First-principles data

We ran r²SCAN on Bi substituting for Ge (next to 4 Ge) in Ge2Si2C (space group Cm) (1 in 12) and found that its density of states within about 0.4 eV of the Fermi level is 0.177 states/eV per atom.

We ran r²SCAN on a tellurium-on-phosphorus substitution (Te_P) in tetragonal IPPd8 (space group P-4) (1 out of 4) and found that its density of states within about 0.4 eV of the Fermi level is 0.488 states/eV per atom.